Calculated properties

Calculations on Cs3NaMoWO8 (P3m1) with PBEsol yield a reciprocal of the direction-averaged inverse hole effective mass of 3.709 m_0, an isotropic shear modulus μ (Hill approximation) of 11.88 GPa, a modulus of elasticity (Hill average) of 30.87 GPa, a highest Γ-point phonon frequency of the simulation cell of 925.0 cm-1, an enthalpy of mixing ΔH_mix from the P-3m1 end members Cs3NaMo2O8 and Cs3NaW2O8 of 0.035 meV atom⁻¹ and a VRH Poisson's ratio of 0.300.
With PBEsol, we obtain for Sc5Al3N8 (Pmmm) a reciprocal of the direction-averaged inverse hole effective mass of 0.279 m_0, an isotropic shear modulus μ (Hill approximation) of 167.6 GPa, a modulus of elasticity (Hill average) of 401.5 GPa, a VRH Poisson's ratio of 0.198 and a polycrystalline longitudinal elastic wave velocity v_l of 10.24 km/s.
Calculations on CdAt2 (R-3m) with rMS-RPBEl yield a reciprocal of the direction-averaged inverse hole effective mass of 0.752 m_0.
With TASK, we obtain for Ba4SrAu2S8 (I4/mmm) a reciprocal of the direction-averaged inverse hole effective mass of 0.608 m_0.
With SCAN+rVV10, we obtain for Ba3Be3As2PH3 (R3) a reciprocal of the direction-averaged inverse hole effective mass of 1.077 m_0 and an enthalpy of mixing ΔH_mix from the P3m1 end members BaBePH and BaBeAsH of -0.226 meV atom⁻¹.
Calculations on MgZnCuInS4 (I-4) with r2SCAN+D3(BJ)-ATM yield a reciprocal of the direction-averaged inverse hole effective mass of 0.616 m_0, a highest Γ-point phonon frequency of the simulation cell of 360.2 cm-1 and an enthalpy of mixing ΔH_mix from the I-42m end members Mg2CuInS4 and Zn2CuInS4 of 1.260 meV atom⁻¹.
Calculations on Pb6CdSTe6 (R3m) with r²SCAN yield a reciprocal of the direction-averaged inverse hole effective mass of 0.222 m_0.
Calculations on SrBi2Sc2O7 (R32) with r²SCAN (remark: doubtful: two programs disagree under PBEsol) yield a reciprocal of the direction-averaged inverse hole effective mass of 5.541 m_0.
Calculations on ZnLuGaSe2STe (P1) with PBEsol+U yield a reciprocal of the direction-averaged inverse hole effective mass of 0.407 m_0.
With PBEsol, we obtain for Ca2Y2AgAuTe6 (Amm2) a reciprocal of the direction-averaged inverse hole effective mass of 0.296 m_0, an isotropic shear modulus μ (Hill approximation) of 12.28 GPa, a modulus of elasticity (Hill average) of 33.71 GPa, a highest Γ-point phonon frequency of the simulation cell of 177.8 cm-1, an enthalpy of mixing ΔH_mix from the Cmcm end members CaYAgTe3 and CaYAuTe3 of -0.342 meV atom⁻¹ and a VRH Poisson's ratio of 0.372.
Calculations on YTlGeI6 (P312) with mBEEF yield a reciprocal of the direction-averaged inverse hole effective mass of 2.521 m_0.
With r²SCAN, we obtain for InB4N3P2 (Imm2) a reciprocal of the direction-averaged inverse hole effective mass of 0.449 m_0.
With HSE06+D3(BJ), we obtain for La2YF3At6 (Cm) a reciprocal of the direction-averaged inverse hole effective mass of 0.471 m_0, an isotropic shear modulus μ (Hill approximation) of 17.14 GPa, a modulus of elasticity (Hill average) of 43.84 GPa, a highest Γ-point phonon frequency of the simulation cell of 281.4 cm-1, an enthalpy of mixing ΔH_mix from the R3m end members LaFAt2 and YFAt2 of 3.877 meV atom⁻¹ and a VRH Poisson's ratio of 0.279.
Calculations on Ge2AlGa3O8 (P1) with r²SCAN (remark: doubtful) yield a reciprocal of the direction-averaged inverse hole effective mass of 2.067 m_0.
Calculations on HgAl2SeTe3 (P1) with r²SCAN yield a reciprocal of the direction-averaged inverse hole effective mass of 0.347 m_0.
Calculations on CsGaTe2 (C2) with r2SCAN+D3(BJ)-ATM yield a reciprocal of the direction-averaged inverse hole effective mass of 0.917 m_0.